Y2ScGaN4 [R3m], Cd substituting for Ga, 1 in 4 by DFT-PBE (remark: doubtful: it includes the strain energy of another functional's geometry) => substitutional energy 2.00 eV
delafossite AgAlO2 [R-3m, rhombohedral], Mg_Al center, substituted fraction x = 1/7 by DFT-PBEsol (remark: doubtful: it includes the strain energy of another functional's geometry) => substitutional energy 2.43 eV
orthorhombic HfZr3CN3 [Pmmm, orthorhombic], Ti_Hf center, substituted fraction x = 1/4 by DFT (r2SCAN) (remark: doubtful) => substitutional energy 0.48 eV
zinc blende ZnS, Br_S center, substituted fraction x = 1/16 by PET-OMAD-S (machine-learned potential) => substitutional energy 1.01 eV
trigonal NbWS3Se [P3m1, trigonal], Fe_Nb center, substituted fraction x = 1/4 by DFT (LDA) (remark: doubtful: it includes the strain energy of another functional's geometry) => substitutional energy 1.19 eV
trigonal ordered In0.25Ga0.75S [P3m1, trigonal], Te_S center (site 2 of 4), substituted fraction x = 1/16 by rev-vdW-DF2 => substitutional energy 1.04 eV
trigonal magnesium lead tin sulfide (Mg2Pb3SnS6) [P3m1, trigonal], Te_S center (site 2 of 6), substituted fraction x = 1/18 by DFT-PBEsol (remark: doubtful: it includes the strain energy of another functional's geometry) => substitutional energy 1.09 eV
trigonal Ge3Si2C [P3m1, trigonal], Bi_Ge center (next to 3 Ge and 1 Si), substituted fraction x = 1/12 by DFT-PBE (remark: doubtful: it includes the strain energy of another functional's geometry) => substitutional energy 1.78 eV
O3-NaRhO2, Ru_Rh center, (0001)-oriented, in-plane biaxial strain of +0.75%, 1 of 7 sites doped by DFT-PBEsol (remark: doubtful) => substitutional energy 0.42 eV
rhombohedral ordered Sn0.1Si0.9 [R3m, rhombohedral], Sb_Sn center, substituted fraction x = 1/4 by MACE-MPA-0 (machine-learned potential) => substitutional energy 0.16 eV
monoclinic ordered H2Mg0.5Zn0.5O2 [C2/m, monoclinic], Ga_Mg center, substituted fraction x = 1/4 by PBE+D3(BJ) => substitutional energy 4.25 eV
trigonal Zn3S2Se [P3m1, trigonal], Bi_Se center (site 1 of 2), substituted fraction x = 1/8 by DFT-PBEsol (remark: doubtful: it includes the strain energy of another functional's geometry) => substitutional energy 2.90 eV
HfZrTaSe6, Bi substituting for Se (next to 2 Ta and 1 Zr) in a sheet, 1 in 18 by DFT (r2SCAN) (remark: doubtful: it includes the strain energy of another functional's geometry) => substitutional energy 2.32 eV
hexagonal strontium aluminum silicide (SrAlSi) [P-6m2, hexagonal], Bi_Si center, substituted fraction x = 1/8 by PW91 => substitutional energy 0.75 eV
hexagonal ordered In0.5Al0.5O [P63/mmc, hexagonal], Pb_In center, substituted fraction x = 1/8 by DFT (r2SCAN) (remark: doubtful: it includes the strain energy of another functional's geometry) => substitutional energy 1.35 eV
Mg4P2Se [P4/mmm], Cl substituting for Se, 1 in 4 by DFT (LDA) => substitutional energy -1.34 eV